| crystal | system | method | remark | transition level above valence band of monoclinic HfO2 (+3/+2) [eV] |
|---|---|---|---|---|
| an O vacancy with added 2 H near the interface of monoclinic HfO2(001) on amorphous SiO2 | 0.2 Å into the monoclinic HfO2 from interface 1 | HISS | one site in one model; a metastable level in HSE06; the passivant doesn't stay bonded at the defect; a nearby site is lower; a lower state of another sort isn't counted; includes a wider rearrangement of the stack; the same calculation in HSE06 missed its lab check | 1.41 |